Simulation summary

rhombohedral Ru3 Si2 Ta2 (R3m), neutral silicon on the ruthenium site (SiRu) (site 1 of 3), supercell size: 28 atoms by LDA => maximum local spin moment 0.000 μB
HfWSi2C4 (P3m1), Ge substituting for C (next to 4 Si), 1 in 16 by r²SCAN => unit cell dimension a 3.282 Å, c lattice constant 11.02 Å, average bond length at the dopant site (4 nearest neighbors) 2.262 Å, atomic volume change ΔΩ/Ω0 4.682 %
tetragonal Ru1 Sc2 Zn2 (I4/mmm), copper incorporated on the zinc sublattice (CuZn), 1 out of 10 by HSE => DOS near EF (about ±0.4 eV) 0.212 states/eV per atom
orthorhombic Ca2 Sr1 Zn2(100) slab (Cmmm), d_slab = 6.6 Å by rev-vdW-DF2 (remark: doubtful) => DOS near EF (about ±0.2 eV) 0.856 states/eV per atom
Cd4ZnS4Te (Cm), neutral S vacancy (site 4 of 4), 30-atom cell by r²SCAN => average displacement of first-nearest-neighbor atoms away from the defect site -0.333 Å, maximum displacement of a host atom from its unrelaxed position 0.513 Å
tetragonal Cu2 La1 P2(100) slab (I4/mmm), d_slab = 5.8 Å by r²SCAN => theoretical electronic band gap 0.00 eV
tetragonal Cu1 In1 Sn1(100) slab (P4/nmm), d_slab = 11.2 Å by GGA-PBEsol => electron work function 4.34 eV
hexagonal As3 Ga3 Sc10 (P-62m), germanium incorporated on the gallium sublattice (GeGa), 1 out of 6 by LDA (remark: doubtful: it includes the strain energy of another functional's geometry) => substitution energy E_sub -0.85 eV
delafossite YCuO2 (R-3m), rhodium incorporated on the copper sublattice (RhCu), doped with 25% rhodium by DD-RSH-CAM (remark: doubtful: differences from other cells or methods may come from unequal k-meshes, smearings or other settings) => maximum local spin moment 1.503 μB
NbMo3S4Se4 (Pmm2), neutral Se-on-Mo antisite (site 1 of 3), 24-atom cell by r2SCAN+D3(BJ) => DOS near EF (about ±0.4 eV) 0.442 states/eV per atom
monoclinic Al3 Pd7 (C2/m) by LDA => DOS near EF (about ±0.2 eV) 0.297 states/eV per atom
orthorhombic As2 Ga1 In4 Sb3(100) slab (Imm2), d_slab = 4.4 Å by r²SCAN => E_vac − E_VBM 5.04 eV
tetragonal Ag1 F1 Ra1 S1 (P4/nmm) by HSE => theoretical electronic band gap 2.25 eV
orthorhombic Cd3 S1 Te2 (Imm2), neutral tellurium monovacancy (VTe), relative to the pure elements, supercell of 30 atoms by PET-OMat-S+D3(BJ) (machine-learned potential) => formation energy E_f 2.26 eV
HfTiNb2Co2Si4 (Cm) by HSE => theoretical electronic band gap 0.00 eV
rock-salt CaO (Fm-3m) by rVV10 => theoretical widest DOS gap near the Fermi level EF 3.584 eV, theoretical E_LUMO − E_HOMO 3.584 eV; vs measured: band gap = 7.0 eV (NaCl type, approximate value)